{"compound": "ordered ZrS1.5Te0.5", "space_group": "P3m1", "method": "PBE+D3(BJ)", "lattice constant a [Å]": 3.683, "lattice constant c [Å]": 12.11}
{"compound": "LuPtIn", "space_group": "P-62m", "method": "r²SCAN", "density [g/cm³]": 12.88, "mean distance to the nearest neighbour [Å]": 2.842, "lattice constant a [Å]": 7.574, "lattice constant c [Å]": 3.775, "mean distance from In to its 4 nearest neighbours [Å]": 2.787}